detailed balance with unit sticking on optB88-vdW//rev-vdW-DF2 run on SiBrI₃ adsorbed on C54-TiSi₂(111) with Si termination (remark: the same calculation in rev-vdW-DF2 missed its lab check on binding energies) finished: log10(kd/s⁻¹) for desorption at 200 °C = 9.1, log10(kd/s⁻¹) for desorption at 300 °C = 10.5, log10(kd/s⁻¹) for desorption at 400 °C = 11.4
detailed balance with unit sticking on rev-vdW-DF2 run on Mo(CH2CHCHCH2)3 adsorbed on Mo(110) (remark: this method missed its lab check on binding energies; some starts fell apart, so it may be short-lived) finished: log10(kd/s⁻¹) for desorption at 200 °C = -51.2, log10(kd/s⁻¹) for desorption at 300 °C = -39.0, log10(kd/s⁻¹) for desorption at 400 °C = -30.5
detailed balance with unit sticking on r2SCAN+rVV10//rev-vdW-DF2 run on CH₃ on CsCl-type RuSi(110) terminated by both Ru and Si (remark: the same calculation in rev-vdW-DF2 missed its lab check on binding energies) finished: log10(kd/s⁻¹) for desorption at 200 °C = -1.0, log10(kd/s⁻¹) for desorption at 300 °C = 1.9, log10(kd/s⁻¹) for desorption at 400 °C = 3.9
detailed balance with unit sticking on optB88-vdW//rev-vdW-DF2 run on CpH* on TiN(100) (N/Ti termination) (remark: the same calculation in rev-vdW-DF2 missed its lab check on binding energies) finished: log10(kd/s⁻¹) for desorption at 200 °C = 8.5, log10(kd/s⁻¹) for desorption at 300 °C = 9.8, log10(kd/s⁻¹) for desorption at 400 °C = 10.7
detailed balance with unit sticking on rev-vdW-DF2 run on Al(N(CH3)2)2Cp adsorbed on Al-terminated Al3Ti(110) (remark: this method missed its lab check on binding energies) finished: log10(kd/s⁻¹) for desorption at 200 °C = -7.2, log10(kd/s⁻¹) for desorption at 300 °C = -2.3, log10(kd/s⁻¹) for desorption at 400 °C = 1.1
detailed balance with unit sticking on r2SCAN+rVV10//rev-vdW-DF2 run on CoF2 adsorbed on Co(0001) (remark: the same calculation in rev-vdW-DF2 missed its lab check on binding energies) finished: log10(kd/s⁻¹) for desorption at 200 °C = -11.0, log10(kd/s⁻¹) for desorption at 300 °C = -6.2, log10(kd/s⁻¹) for desorption at 400 °C = -2.8
detailed balance with unit sticking on rev-vdW-DF2 run on C2H6 adsorbed on Ru(10-11) (remark: this method missed its lab check on binding energies) finished: log10(kd/s⁻¹) for desorption at 200 °C = 11.0, log10(kd/s⁻¹) for desorption at 300 °C = 11.5, log10(kd/s⁻¹) for desorption at 400 °C = 11.9
detailed balance with unit sticking on optB88-vdW//rev-vdW-DF2 run on SiH(CH₃)₃_ads on nickel (111) (remark: the same calculation in rev-vdW-DF2 missed its lab check on binding energies) finished: log10(kd/s⁻¹) for desorption at 200 °C = 9.7, log10(kd/s⁻¹) for desorption at 300 °C = 10.6, log10(kd/s⁻¹) for desorption at 400 °C = 11.2